{"formula": "ZrN", "sg": "Fm-3m", "case": "K migration by the vacancy mechanism, on Zr's site, paired with a vacancy of Zr", "xc": "DFT (r2SCAN)", "remark": "not checked against measurements; activation energies built on it missed their lab check", "migration energy for three-dimensional diffusion [eV]": 4.12, "E_saddle,max (solute hops) − E_min (solute–vacancy pair) [eV]": 2.47}
{"formula": "Ta₄N₅", "sg": "I4/m", "case": "Gaᵢ migration", "xc": "optB86b-vdW on r2SCAN geometries", "remark": "not checked against measurements; a lower path may be missing", "migration energy along [001] [eV]": 3.99, "upper limit on the migration energy for diffusion in all three dimensions [eV]": 4.82, "transition-state solution energy of Ga, highest saddle, vs. elemental bulk Ga [eV]": 6.95}